Computed values

formula  symmetry  system  theory  lowest Γ-point optical phonon frequency (PBEsol, negative if imaginary) [cm-1]  highest Γ-point phonon frequency without LO-TO splitting (PBEsol) [cm-1]  minimum phonon wavenumber over wave vectors that double the unit cell (DFT-PBEsol, negative when imaginary) [cm-1]  PBEsol minimum phonon frequency ω_min (negative if imaginary, otherwise set to 0) [cm-1]  maximum phonon frequency (PBEsol) [cm-1]  mean vibrational frequency calculated with the PBEsol functional [cm-1]
YAgS₂  R3m  element: Ag  PBEsol, harmonic  30  336  10  0  355  166
Ca₂BiH₂  I4/mmm  element: Bi  PBEsol, harmonic  104  995  49  0  1055  449